PBEsol ΔSCF on r2SCAN+rVV10 geometries run on bare Pt(111) slab, surface Pt atom (bonded to 9 Pt, and to O of the adsorbate; 0.1 Å above the adsorbate-free surface's top heavy atom; one of 3 alike) beside the adsorbed product of the step OH* → O* + H* (earlier: OH is adsorbed alone), adsorbate coverage of 0.94 per nm² (remark: the program warned about the relaxation's electronic state; the product may have lower forms) finished: Pt 4f7/2 binding energy (referenced to the Fermi level, calibrated to one measured line) = 71.20 eV, Pt 4f7/2 binding energy shift relative to the substrate peak = 0.13 eV